Simulation summary

ωB97M-V//r2SCAN+rVV10 gives the reaction La-O-H* + Hf(NMe2)4 → La-O-Hf(NMe2)3* + HNMe2 (next cycle's ligand exchange; following O-H* + LaCp3 → O-La(C5H5)2* + CpH and then O-La(C5H5)2* + H2O → O-La(C5H5)(OH)* + CpH and then O-La(C5H5)(OH)* + H2O → O-La(OH)2* + CpH; the grafted La is bonded to two O and two OH of the surface) on α-cristobalite SiO2(101) with 4.9 single Si-OH groups per nm² (1.63 nm² cell) (remark: not checked against measurements; other bonds change too) a pre-reaction adsorption energy, negative when bound of -2.72 eV.